amorphous In-Ga-Zn oxide (In:Ga:Zn = 2:1:3), 36 Zn atoms, defect-free, quenched sample 4 by r²SCAN (remark: such values missed their lab check; a learned potential made the glass) => average magnitude of the ⁶⁷Zn quadrupole coupling constant C_Q over all Zn atoms 18.9 MHz, mean absolute ⁶⁷Zn C_Q of the 28 ZnO4 sites 19.2 MHz, mean absolute ⁶⁷Zn C_Q of the 8 ZnO5 sites 18.0 MHz